Simulation summary

With DFT-PBEsol, we obtain for MgSeSnTe (R3m) a theoretical density of 5.555 g/cm3, a mean nearest-neighbor separation of 2.891 Å, a lattice constant a of 4.190 Å, a c-axis lattice parameter of 20.62 Å and an average distance from the Mg site to its 6 nearest neighbors of 2.882 Å.
With DFT-PBE, we obtain for GeO2Zn (P4mm) (remark: doubtful: it includes the strain energy of another functional's geometry) an enthalpy of formation of -0.99 eV atom⁻¹.
With DFT (LDA), we obtain for an isolated sheet of MoTe4Ti a density of states within about 0.2 eV of the Fermi energy of 0.644 states/eV per atom.
Calculations on Mo2N3Ti (P-3m1) (+4.5% shear deformation between [0001] and [11-20]) with DFT-PBE yield a mean nearest-neighbor separation of 2.115 Å, a min. Mo–1NN distance of 2.137 Å and a longest center-to-vertex distance in the Mo coordination polyhedron of 2.229 Å.